DFT results

compound & space group & system & method & remark & vacancy trapping energy of interstitial hydrogen neglecting zero-point energy (positive when trapping is favorable) [eV] & vacancy trap binding energy for the hydrogen interstitial (attraction positive, r2SCAN ZPVE included) [eV] \\
\hline
TaC & Fm-3m & H trapped at a vacancy of C, H next to 6 Ta & r2SCAN+rVV10 on rescaled r2SCAN geometries & not checked against measurements & 2.03 & 2.22 \\